DFT-r2SCAN gives Si (Fd-3m) with N on 1.85% of the Si sites (9.2×10²⁰ cm⁻³) (periodic array of neutral dopants, at the undoped r2SCAN lattice, site symmetry 3m) (remark: not checked against measurements; another form is close in energy, and other methods may prefer it) a calculated change in the band gap from the dopants' lattice strain alone of -0.026 eV.

r2SCAN+rVV10 gives the reaction B-O + HCl → B-Cl + H-O of one molecule with one B-O bond in BPSG oxide with atomic ratios B/Si = 3/14 and P/Si = 2/14 (simulation cell Si28B6P4O75) (at one 1.37 Å bond picked for a low transition state, with the attacked B bonded to 3 O, and the leaving O to 1 B and 1 Si at an angle of 118° to the bond, with the molecule beside it, before it reacts) (remark: the glass is a bond-switching model) a Bader charge of the attacked B of 2.41 e, a Bader charge of the leaving O of -1.61 e, a Bader charge of the molecule's Cl of -0.43 e and a Bader charge of the transferred H of 0.40 e.

RPBE//rev-vdW-DF2 gives the reaction NiCp(NO)(g) + 3 H2(g) → Ni(s) + CpH(g) + NH3(g) + H2O(g) (remark: this method missed its lab check, putting depositions too far uphill) an electronic reaction energy of -3.10 eV, a reaction free energy with each gas at 1 bar (200 °C) of -2.21 eV, a reaction free energy with each gas at 1 bar (300 °C) of -2.14 eV and a reaction free energy with each gas at 1 bar (400 °C) of -2.05 eV.

DFT-HSE06 gives the Va_{Ga}-Sn_{Ga} associate in beta-Ga2O3 (lowest formation energy configuration for each q) (remark: the supercell may bias an open shell's anisotropy; its two charges lie on unlike sites or axes; not checked against measurements) a transition level above the valence band top at a hydrostatic volume change of -1.5% (0/-2) of 1.793 eV, a transition level above the valence band top at a hydrostatic volume change of +1.5% (0/-2) of 1.707 eV, a transition level above the valence band top at -2% biaxial strain in the (001) plane (0/-2) of 1.770 eV, a transition level above the valence band top at +2% biaxial strain in the (001) plane (0/-2) of 1.559 eV, a transition level above the valence band top at -1% strain under uniaxial stress along [100] (0/-2) of 1.776 eV and a transition level above the valence band top at +1% strain under uniaxial stress along [100] (0/-2) of 1.715 eV.

ωB97M-V//ωB97X-D3(BJ) gives the gas-phase dissociative ionization e⁻ + Si(vinyl)Cl2 → SiCl2⁺ + C2H3 + 2 e⁻ (remark: not checked against measurements) a thermochemical threshold energy at 0 K of 11.86 eV.

HSE06 (relaxed in HSE06) + transition-state theory with r2SCAN prefactors predicts that O vacancy in amorphous In–Ga–O with a cation ratio In:Ga of 1:2 (180-atom supercell, sample 3) (remark: a learned potential made the glass; not checked against measurements) has a log10 of the defect's diffusivity in cm²/s (charge +2, at 100 °C) of -14.7, a log10 of the defect's diffusivity in cm²/s (charge +2, at 200 °C) of -11.8, a log10 of the defect's diffusivity in cm²/s (charge +2, at 300 °C) of -10.0 and a log10 of the defect's diffusivity in cm²/s (charge +2, at 400 °C) of -8.8.

r2SCAN-D4//ωB97X-D3(BJ) predicts that electron-attachment-induced AsH3 loss from gas-phase NiCl2(AsH3) giving NiCl2⁻ (remark: not checked against measurements) has a thermochemical threshold energy at 0 K of -1.96 eV.

r2SCAN+rVV10//rev-vdW-DF2 predicts that the surface dissociation step CH3O* + * → HCHO* + H* on Al/Ni-terminated NiAl(110) (remark: the same calculation in rev-vdW-DF2 missed its lab check) has an activation barrier from the adsorbed reactant of 1.21 eV.

HSE06+D3(BJ)//r2SCAN+rVV10 gives Fe_4 cluster on the clean m-HfO2(-111) surface (without surface reaction) (remark: the same calculation in r2SCAN+rVV10 missed its lab check; the program warned about an electronic state) an energy of the heaped or upright form less the flat-lying form of 0.23 eV.

HSE06 on r2SCAN geometries predicts that an O atom (neighbours In at 2.11 Å (which has 5 O), In at 2.23 Å (6 O), In at 2.25 Å (6 O), In at 2.33 Å (4 O); 3.52 Å from the defect) at an O vacancy (charge +1; the missing O was bonded to 3 In; nearest metals In at 2.1 Å, In at 2.3 Å, In at 2.4 Å, Ga at 3.6 Å and Zn at 3.7 Å) in amorphous InGaZnO4 of low density (5.53 g/cm³) (remark: a learned potential made the glass; this form is never the stable one in HSE06) has a net s spin on the atom (in its PAW sphere) of 0.008 electrons and a net p spin on the atom (in its PAW sphere) of 0.037 electrons.

transition-state theory on optB88-vdW//r2SCAN+rVV10 predicts that (cyclopentadienyl)tris(dimethylamido)hafnium adsorbed on a full inhibitor layer of butanal (bound by butanal → C4H7O* + ½ H2; 3.8 per nm²), less one molecule per cell, on clean Ru(0001) (surface cell area 1.57 nm², p = 10 Pa) (remark: not checked against measurements; the inhibitors move aside, over an unknown barrier; with estimated vibrations) has a log10 of the equilibrium fractional coverage by the intact molecule, ignoring reactions (250 °C) of -5.1.

PBE0-D3(BJ)//ωB97X-D3(BJ) gives the gas-phase dissociative electron attachment e⁻ + MoCl4(NCMe)2 → MoCl4(NCMe)⁻ + MeCN (NCMe: acetonitrile) (remark: not checked against measurements) a thermochemical threshold energy at 0 K of -1.81 eV.

r2SCAN+rVV10 predicts that a single Mo adatom on S-covered Cu(100) (θ_S = 0.25 ML) (remark: not checked against measurements; the adatom is metastable, as it's lower once it enters or rearranges the surface; functionals disagree on its spin; the added element's arrangement is assumed) has a hopping diffusion barrier in the easiest direction of 0.804 eV.

HSE06-D3//r2SCAN+rVV10 predicts that NH adsorbed on α-quartz SiO2(0001) with 9.7 geminal silanols per nm² (coverage 0.70 per nm², intact) (remark: the same calculation in r2SCAN+rVV10 missed its lab check; at best metastable, as a reacted form is lower in r2SCAN+rVV10) has an adsorption energy (negative if bound) of -0.35 eV.

HSE06 on r2SCAN geometries gives an O atom (bonded to 2 In and 2 Zn; 2.79 Å from the defect) at an O vacancy holding two H (charge +2; as one H on metal and a hydroxyl; the missing O was bonded to 2 In and 1 Zn; nearest metals Zn at 1.9 Å, In at 2.0 Å, In at 2.3 Å, In at 3.2 Å and In at 3.4 Å) in amorphous In-Zn oxide (In:Zn = 1:1) (remark: such values missed their lab check; a learned potential made the glass; the sign means little, as η is near 1) a quadrupole coupling C_Q of ¹⁷O of 2.77 MHz.

optB88-vdW//rev-vdW-DF2 gives EtCp* → cyclo[C(CH2CH2)CHCHCHCH]* + H* on Mo(110) (remark: the same calculation in rev-vdW-DF2 missed its lab check) an activation barrier from the adsorbed reactant of 0.73 eV.